{"formula": "CoLa₂", "sg": "C2/m", "xc": "r2SCAN+rVV10", "shortest Co–Co distance [Å]": 2.54, "d_NN(La–Co) [Å]": 2.59}
{"formula": "ZnPtNb", "sg": "Immm", "xc": "DFT-r2SCAN", "mean atoms-in-molecules (AIM) charge on Nb [e]": 1.09, "mean atoms-in-molecules (AIM) charge on Pt [e]": -1.22, "mean atoms-in-molecules (AIM) charge on Zn [e]": 0.14}